With rVV10, we obtain for indium gallium oxide (InGaO$_3$) (space group Cmc2$_1$) (+0.75% uniaxial deformation along [100]) a theoretical minimum direct band gap of 1.200 eV. As measured, unstrained InGaO3 (β-Ga2O3 type, C2/m) has a band gap of 3.3 eV (approximate).
With DFT (LDA), we obtain for Ga2Si2O7 (space group Fd-3m) a theoretical minimum direct band gap of 2.330 eV.
With DFT-HSE06, we obtain for Al3 B1 N4 (space group P-43m) (biaxially strained by +1% in the (110) plane, cell otherwise fixed) a theoretical minimum direct band gap of 4.544 eV.
With HSE06+D3, we obtain for Hf2ZrS3Se3 (space group P3m1) (at 0.5 GPa) a theoretical minimum direct band gap of 1.694 eV.
With LC-ωPBE, we obtain for titanium tin platinum sulfide (TiSnPtS$_6$) (space group P3m1) a theoretical minimum direct band gap of 5.536 eV.
Calculations on Ba2 Ca1 O6 Se1 (space group Fm-3m) with DFT-r2SCAN yield a theoretical minimum direct band gap of 3.069 eV.
With DFT-HSE06, we obtain for As4 Hg1 Mg1 Si2 (space group I-4) (at the lattice parameters of MgHgSi$_2$P$_4$) a theoretical minimum direct band gap of 1.979 eV.
With r2SCAN+rVV10, we obtain for B2 O6 Sn1 Ti1 (space group R-3) (+1.6% equibiaxial strain in (11-20)) a theoretical minimum direct band gap of 2.300 eV.